{"compound": "Ga₂Pt₃Sr", "space_group": "P6/mmm", "method": "r²SCAN+SOC", "DOS within ~0.4 eV of E_F [states/eV per atom]": 0.286}
{"compound": "CuYMg", "space_group": "Pbcm", "system": "Al_Mg, 1-in-8 replacement", "method": "HSE", "DOS within ~0.4 eV of E_F [states/eV per atom]": 0.533}
{"compound": "Zr₄Mg₃", "space_group": "P6₃/m", "method": "r²SCAN", "DOS within ~0.4 eV of E_F [states/eV per atom]": 0.820}
{"compound": "TiHf2TaSe8", "space_group": "P2/m", "method": "rVV10", "DOS within ~0.4 eV of E_F [states/eV per atom]": 0.381, "modulus of rigidity (Hill average) [GPa]": 24.72, "Young's modulus E in the Hill approximation [GPa]": 60.87, "isotropic Poisson ratio (VRH)": 0.231}
{"compound": "Y₄GeBiSe₂", "space_group": "P2/m", "system": "Seᵢ⁰, supercell size: 32 atoms", "method": "mBEEF", "DOS within ~0.4 eV of E_F [states/eV per atom]": 0.265}
{"compound": "IrCrTiHf", "space_group": "I4/mmm", "method": "LDA", "DOS within ~0.4 eV of E_F [states/eV per atom]": 0.872, "spin polarization around the Fermi energy [%]": -18.11, "largest single-site spin moment (m_max) [μB]": 0.773}
{"compound": "Al₃Mo₄", "space_group": "I4/mmm", "method": "rev-vdW-DF2", "DOS within ~0.4 eV of E_F [states/eV per atom]": 0.545}
{"compound": "ScHf5N6", "space_group": "C2/m", "system": "neutral Hf vacancy (site 3 of 3), 36-atom cell", "method": "LDA", "DOS within ~0.4 eV of E_F [states/eV per atom]": 0.217}